Calculated properties

1. Zr19O4N17 (space group No. 156): PBEsol atomic volume 12.0 Å^3/atom
2. HfPt5Al2 (space group No. 139), (114) surface plane: r2SCAN work function φ 4.96 eV
3. Ag5Fe4Ga3Se12 (space group No. 82), (110) surface plane, slab: large: r2SCAN r²SCAN adsorption energy of CO -0.76 eV
4. AgCuBeSiTe4 (space group I-4): DD-r²SCANH with spin-orbit coupling computed energy band gap 1.32 eV
5. RhBi3 (space group No. 62): r2SCAN compression modulus 41 GPa
6. Ti4GeO10 (space group I41/a): r2SCAN compression modulus 195 GPa
7. Ba5Mg18Ge13 (space group No. 189): r2SCAN density 4.09 g cm⁻³, energy above the convex hull of competing phases 5 meV/atom, E_coh 3.03 eV atom⁻¹, density of states at the Fermi level 0.08 per eV per atom
8. Ti6Pt7Ge3As4 (space group R3), compare: mixture: LDA volume in the local-density approximation 17.65 Å^3/atom, E_f (LDA) -0.789 eV atom⁻¹
9. AlVN2 (space group No. 194): r2SCAN compression modulus 311 GPa
10. CsAgZrS3 (space group Cmcm): DD-r²SCANH with spin-orbit coupling computed energy band gap 1.95 eV
11. Cu4S3 (space group No. 166), (11-20) surface plane: PBEsol surface formation energy 0.35 J m⁻²
12. VS (space group No. 11): r²SCANh net spin moment 0.00 μ_B/atom